Calculated properties

Crystal & Symmetry & System & Method & Remark & Result \\
\hline
Sr5Ga2 & C2/c & (001) surface, 12.1 Å film & DFT-PBEsol & - & electronic DOS in a window of about ±0.2 eV centered on the Fermi energy 1.229 states/eV per atom \\
monoclinic Au₂Pd₃Sn₂ & No. 12 & - & hybrid DFT (HSE06) & - & electronic DOS in a window of about ±0.2 eV centered on the Fermi energy 0.251 states/eV per atom \\
Rh₅Zn & - & (101) slab, approximately 10 Å thick, {331} in cubic notation & DFT (r2SCAN) & - & electronic DOS in a window of about ±0.2 eV centered on the Fermi energy 1.307 states/eV per atom \\
Nb4AlGeC2 & P-6m2 & (11-20) surface, 4.7 Å film & rev-vdW-DF2 & doubtful & electronic DOS in a window of about ±0.2 eV centered on the Fermi energy 0.447 states/eV per atom \\
tetragonal Hf₄TaN₄ & No. 87 & (001)-oriented surface, 9.1 Å thick & hybrid DFT (HSE06) & - & electronic DOS in a window of about ±0.2 eV centered on the Fermi energy 0.219 states/eV per atom \\
orthorhombic CaPdNiAl₅ & No. 44 & - & DFT-PBEsol & - & electronic DOS in a window of about ±0.2 eV centered on the Fermi energy 0.342 states/eV per atom; shear modulus (VRH average) 47.40 GPa; Young's modulus (Voigt–Reuss–Hill average) 120.6 GPa; Poisson's ratio (Voigt–Reuss–Hill average) 0.272; polycrystalline longitudinal sound velocity 6.080 km s⁻¹; transverse sound velocity v_t of the polycrystalline aggregate 3.401 km s⁻¹ \\
orthorhombic CoPd₂ & No. 71 & - & OFR2 & - & electronic DOS in a window of about ±0.2 eV centered on the Fermi energy 0.827 states/eV per atom; avg. Fermi velocity v_F 3.616 10⁵ m/s; spin polarisation of the electronic states near the Fermi level -68.15 %; maximum atom-resolved spin moment 2.068 μB \\
tetragonal CrTaC₂ & No. 123 & - & v2-sregTM & - & electronic DOS in a window of about ±0.2 eV centered on the Fermi energy 0.389 states/eV per atom; avg. Fermi velocity v_F 4.043 10⁵ m/s; spin polarisation of the electronic states near the Fermi level 41.45 %; maximum atom-resolved spin moment 2.291 μB \\
tetragonal VIr₃In₂ & No. 123 & - & r2SCAN-L & - & electronic DOS in a window of about ±0.2 eV centered on the Fermi energy 0.722 states/eV per atom \\
orthorhombic Ni₅Ge & No. 65 & - & DFT-PBEsol & - & electronic DOS in a window of about ±0.2 eV centered on the Fermi energy 1.268 states/eV per atom; spin polarisation of the electronic states near the Fermi level -24.09 %; maximum atom-resolved spin moment 0.158 μB \\
HfPtSe2Te2 & Cm & sheet, 2 layers & DFT (LDA) & - & electronic DOS in a window of about ±0.2 eV centered on the Fermi energy 0.187 states/eV per atom \\
tetragonal W₂Mo₃ & No. 139 & - & DFT-PBEsol & - & electronic DOS in a window of about ±0.2 eV centered on the Fermi energy 0.549 states/eV per atom \\